First-principles data

| Compound | System | Method | Remark | Defect bond length d_Li-N (2nd shortest) [Å] | Smallest bond length r(Li–N) at the defect centre [Å] |
|---|---|---|---|---|---|
| α-GaN | (Li(Ga)–Liᵢ) defect complex, Cs-symmetric defect, net charge -1 | HSE06 at r2SCAN's lattice | further local modes may be missing | 1.895 | 1.845 |